Calculated properties

Compound	Space group	System	Theory	Remark	Result
amorphous In-Ga-Zn-O (In:Ga:Zn = 1:3:6)	-	Zn atom (neighbours O at 1.92, 1.96, 2.05 and 2.13 Å; nearest metal Zn at 2.59 Å; 3.98 Å from the defect) at interstitial H (charge +1; as a hydroxyl; nearest metals Zn at 2.3 Å, Zn at 2.4 Å, Ga at 2.5 Å, Zn at 2.6 Å and Ga at 2.7 Å)	r2SCAN meta-GGA	not checked against measurements; a learned potential made the glass; without the cell's charged background, about 0.2 eV higher per unit of positive charge; with the core hole its sign may differ	Zn 1s binding energy shift without final-state effects, relative to the Zn average in the defect-free film 0.40 eV; Zn 1s BE shift (initial state only, same atom, defective minus pristine) 0.50 eV
initially bare ZrN(100), after replacing 2.4 N per nm² by 3 F each	-	0.84 nm² cell	rev-vdW-DF2//r²SCAN+rVV10	-	Φ 5.06 eV; work function shift with respect to the unmodified surface 2.33 eV
rhombohedral LaAlO$_{3}$	-	cobalt-for-aluminum substitution (Co$_\text{Al}$), ground-state configuration in each charge state	HSE06 hybrid DFT	rough, as the host's stress is far from linear; not checked against measurements	lowest principal value of the force dipole tensor at defect charge q = 0 (positive when it dilates the crystal) -0.7 eV; median of the three elastic dipole tensor eigenvalues for the defect with charge 0 (positive when the crystal tends to expand) 0.0 eV; P$_{1}$ in the 0 charge state (elastic dipole principal values ordered P$_{1}$ ≥ P$_{2}$ ≥ P$_{3}$, positive for dilatation of the crystal) 0.0 eV
N atom adsorbed on the Ir(100) surface	-	-	rev-vdW-DF2	-	shortest adsorbate-to-substrate N–Ir bond distance 2.10 Å
amorphous InGaO_x (In/Ga = 2/1)	-	Ga atom (bonded to 5 O; 3.99 Å from the defect) at an O vacancy (charge 0; the missing O was bonded to 4 In; nearest metals In at 1.6 Å, In at 2.2 Å, In at 2.2 Å, In at 2.6 Å and In at 3.6 Å)	r2SCAN meta-GGA	such values missed their lab check; a learned potential made the glass	gallium-71 quadrupolar coupling C_Q -28.1 MHz; quadrupolar asymmetry parameter η$_{Q}$ 0.22
CoCl2(10-14) with one added CoCl2 unit	-	reaction Co(NMe3)* + NMe3(g) → Co(NMe3)2* at the added Co atom (originally bonded to 4 Cl), 1.49 nm² cell	HSE06-D3(BJ)//r²SCAN+rVV10	not checked against measurements	reaction energy of the ligand uptake step -0.54 eV
intermediate in the aqueous cleavage of the Si-C bond of SiF3-CH2Cl (a cluster model of a low-k film, as made or after a plasma) by acid hydrolysis with H3O⁺	-	3 further explicit waters, etchant at 1 mol/L, associative path; at this point: adduct	B3LYP-D4/C-PCM	-	Si–C distance to the leaving group 1.886 Å; internuclear separation R(Si–O) of the new bond 1.692 Å; angle θ between the newly formed bond and the bond to the leaving group (LG) 122 degrees
a single Al adatom at a close-packed step of fcc Co(100)	-	-	RPBE	the same calculation in r2SCAN+rVV10 missed its lab check on barriers	E$_{a}$ for hopping on the upper terrace 0.472 eV; diffusion barrier for hopping along the lower step edge 0.320 eV; activation energy for hopping down over the step edge, starting at the upper edge 0.724 eV; saddle-point energy for hopping down the step relative to the terrace-diffusion saddle point 0.328 eV; step-edge exchange barrier for downward transport, referenced to the adatom at the upper edge 0.635 eV; step-edge (Ehrlich–Schwoebel) barrier for interlayer exchange, descent saddle minus terrace saddle 0.239 eV
ZnEt2 adsorbed on fluorinated bixbyite Y2O3(111), with 9.3 F per nm²	-	molecular adsorption, coverage 0.52 nm⁻²	r²SCAN+rVV10	one of several forms of this termination	shortest C(adsorbate)-Y(surface) bond length 2.99 Å; shortest H(adsorbate)-Y(surface) bond length 2.46 Å; shortest Zn(adsorbate)-O(surface) bond length 2.06 Å; largest Zn-C bond length change upon adsorption 0.066 Å
individual Bi adatom on the (2×1) reconstruction of Si(100) with all dimer atoms singly H-terminated	-	-	HSE06+D3(BJ)//r²SCAN+rVV10	the same calculation in r2SCAN+rVV10 missed its lab check on metal adatoms	adsorption energy referenced to the isolated gas-phase atom (negative if bound) -2.025 eV
amorphous In-Ga-Zn-O (In:Ga:Zn = 1:1:2)	-	O atom (bonded to 2 In and 2 Zn; 3.27 Å from the defect) at an O vacancy holding two H (charge 0; as two H on metals; the missing O was bonded to 1 In, 1 Ga and 2 Zn; nearest metals In at 2.1 Å, Zn at 2.1 Å, Zn at 2.1 Å, Ga at 2.5 Å and Zn at 3.4 Å)	r2SCAN meta-GGA	not checked against measurements; a learned potential made the glass; with the core hole its sign may differ	O 1s binding energy shift without final-state effects, relative to the O average in the defect-free film -0.26 eV; O 1s BE shift (initial state only, same atom, defective minus pristine) 0.02 eV
amorphous Ga-Zn oxide (Ga:Zn = 1:1)	-	O atom (of those within 4 Å) whose 1s level changes most at an O vacancy (charge 0)	LAK with a full core hole on r²SCAN geometries	such values missed their lab check; a learned potential made the glass; some sites include a lasting rearrangement of the glass	site-averaged O K-edge XANES onset energy (32 sites, 0.25 Mb cross-section criterion, 1 eV broadening, energy scale aligned with the measured ZnO peak) 532.17 eV; lower end of the range of oxygen K-edge onsets across 32 sites (defined at 0.25 Mb, 1 eV spectral broadening, energy axis calibrated with the measured ZnO peak) 531.15 eV; upper end of the range of oxygen K-edge onsets across 32 sites (defined at 0.25 Mb, 1 eV spectral broadening, energy axis calibrated with the measured ZnO peak) 532.89 eV; 1σ spread in the O K-edge onset energy across 32 sites 0.41 eV; onset energy of oxygen K-shell absorption (0.25 Mb crossing, 1 eV spectral broadening, calibrated with the measured ZnO peak, average of the 10 atoms with bonds to 2 Ga and 1 Zn) 532.21 eV; onset energy of oxygen K-shell absorption (0.25 Mb crossing, 1 eV spectral broadening, calibrated with the measured ZnO peak, average of the 6 atoms with bonds to 2 Ga and 2 Zn) 532.41 eV
aqueous cleavage of the Si-O bond of Si(OSiH3)3-OH (a cluster model of SiO2) by OH⁻ with N(CH3)4⁺	-	3 additional explicit water molecules, 1 M preassociated etchant, associative pathway	ωB97M-V/C-PCM//B3LYP-D4	this method missed its lab check	reactant-complex free energy at 25 °C, referenced to the free reactants -30.3 kJ mol⁻¹; ΔG$_{TS1}$ referenced to the separate reactants (Si–O bond making and H transfer, T = 25 °C) 36.9 kJ mol⁻¹; free energy of the adduct intermediate relative to the isolated reactants at 25 °C -18.2 kJ mol⁻¹; ΔG(TS2, Si–O cleavage + H transfer) vs. separated reactants at 25 °C 35.3 kJ mol⁻¹; product-complex free energy at 25 °C, referenced to the free reactants -31.0 kJ mol⁻¹
α-cristobalite SiO2(101) with 4.9 F per nm², then modified (added HF: 4.9 per nm²)	-	recoil ejection of H from the surface, kick along the outward normal to the H atom and not to its ligands, which has 1 H-F bond to the surface or its ligands and lies 1.16 Å below the highest atom, 1.63 nm² cell at 0 K, one trajectory after a recoil of 7.445 eV, the departing fragment being the kicked atoms with any ligands that hung on them, less any that have broken away	r²SCAN molecular dynamics	-	kinetic energy of the departing fragment along the surface normal at t = 28.71 fs 0.30 eV
fluorinated ($\bar{1}$11)-oriented slab of monoclinic HfO$_{2}$ with 18.3 × 10¹⁴ fluorine atoms per cm²	-	reaction Hf* + 4 F* + 2 THF(g) → Hf vacancy + HfF4(THF)2(g) at a top Hf atom (originally bonded to 6 F; already out on the surface, 6.3 Å from its lattice site), on a reconstructed surface, cell area 1.31 nm²	ωB97M-V//r²SCAN+rVV10	not checked against measurements; the surface has many rebuilt forms, and lower ones may exist; the surface is metastable, as it has a lower form	overall reaction energy, normalised to the number of atoms removed 0.51 eV
(111)-oriented germanium passivated with one hydrogen atom on each topmost atom	-	ordered monolayer of the alkene C10H20 (Ge-H* + R-CH=CH2 → Ge-CH2CH2R*, R = octyl), 4.81 molecules/nm², 2 per cell	rev-vdW-DF2	not checked against measurements	grafting energy per molecule from the vapour onto the ungrafted surface (favourable when negative) -1.95 eV; area-normalized reaction energy with respect to the uncoated substrate and the vapor (negative values favorable) -9.4 eV/nm²
anatase TiO$_{2}$ supercell of 8 formula units with 1 Ti replaced by In and 1 H added interstitially	-	stress-free Cm phase, most stable arrangement tested, ideal anatase frame with a ≤ b	DFT-LDA	the same calculation in r2SCAN+rVV10 missed its lab check	soft-mode wavenumber along c 275 1/cm
fluorinated wurtzite ZnO(10-10), with 11.9 F per nm²	-	surface Zn atom (bonded to O and 2 F, and to 2 F of the adsorbate; 2.7 Å below the adsorbate-free surface's top heavy atom) beside reacted NF3 (split into NO (with O from the slab, with no bond to the surface) and 3 × F (on Zn)), coverage 0.75 per nm²	r²SCAN ΔSCF on r²SCAN+rVV10 geometries	its lab check passed, but had no case like this; the surface is metastable, as it has a lower form; its calibration, in a metal, may not carry over; other products may be lower	BE(Zn 2p3/2) relative to E$_{vac}$ of the surface prior to adsorption (single-line experimental calibration) 1028.76 eV
beta-Si3N4	P63/m	C on Si's site next to Ti on Si's site, net spin 1 μB at charge +1 and 0 μB at charge 0, in a metastable form at charge 0	DD-r²SCAN	such barriers missed their lab check, and real ones can be far lower	classical hole capture barrier at charge 0 from the configuration coordinate diagram 0.21 eV; Marcus barrier height for hole trapping at the defect with charge 0 0.16 eV
extra manganese atom in fluorosilicate glass (SiOF) with F content of 7%	-	q = +1, cell-to-cell mean	PBEsol on r²SCAN geometries	not checked against measurements; the glass is a bond-switching model; an electronic state is unsure	migration energy barrier to a distance of 10 Å, referenced to the lowest site 0.57 eV
orthorhombic Hf0.5Zr0.5O2(100) on amorphous SiO2	-	Zr atom (bonded to 1 H at 1.90 Å and 6 O at 2.16 to 2.30 Å; bonded to the added H; 1.3 Å into the orthorhombic Hf0.5Zr0.5O2 from the interface) at an O vacancy with added 2 H (charge -2; 0.1 Å into the amorphous SiO2 from the interface) in a stack	r²SCAN ΔSCF on HSE06 geometries	atoms' shifts narrowly missed their lab check; one small model of the interface; the alloy is an ordered stand-in	Zr 3d binding energy shift with respect to the same atom without the defect -2.18 eV
hydroxylated α-Al$_{2}$O$_{3}$(1$\bar{1}$02) substrate with 4.1 × 10¹⁴ terminal and 4.1 × 10¹⁴ bridging OH groups per cm²	-	surface Al atom (bonded to 5 O, and to C of the adsorbate; 1.4 Å below the adsorbate-free surface's top heavy atom) beside reacted AlMe3 (split into C2H6Al (on Al and O) and CH3 (on Al)), adsorbed at a surface density of 0.82 × 10¹⁴ per cm²	PBEsol ΔSCF on r²SCAN+rVV10 geometries	its lab check passed, but had no case like this; other products may be lower	binding energy offset of the aluminum 2p3/2 photoemission peak from the substrate's own peak -0.25 eV
fluorinated β-Ga$_{2}$O$_{3}$ (010) surface with an F coverage of 11.6 nm⁻²	-	ligand transfer F* + SiCl(CH3)3 → Cl* + SiF(CH3)3, which hands Cl to a top Ga atom (originally bonded to 3 F and 2 O), surface unit cell of 1.37 nm²	r²SCAN+rVV10	the surface is metastable, as it has a lower form	new Cl–Ga bond length in the product 2.35 Å
the reaction Al(acac)Cl* → Al(acac)* + Cl* on Al-terminated Ni2Al3(10-11)	-	acac: acetylacetonate	optB88-vdW//rev-vdW-DF2	this method puts whole depositions too far uphill	reaction energy for separately adsorbed reactants and products 0.24 eV